{"compound": "SiO2 on Si(110)", "system": "Si atom (bonded to 3 Si at 2.35 to 2.41 Å; 2.1 Å from the defect's centre; 8.7 Å into the Si from the interface) at a Si vacancy (charge -1; spin moment 1 μB; 8.6 Å into the Si from the interface) in a stack", "method": "hybrid DFT (HSE06)", "remark": "one small model of the interface", "IAO-derived net atomic charge q(Si) in the ground state [e]": -0.18}
{"compound": "SiO2 on 4H-SiC(1-100)", "system": "Si atom (bonded to 1 H at 1.74 Å and 4 C at 1.89 to 1.95 Å; bonded to the added H; 4.7 Å into the 4H-SiC from the interface) at interstitial H (charge -1; 5.5 Å into the 4H-SiC from the interface) in a stack", "method": "hybrid DFT (HSE06)", "remark": "one small model of the interface", "IAO-derived net atomic charge q(Si) in the ground state [e]": 1.04}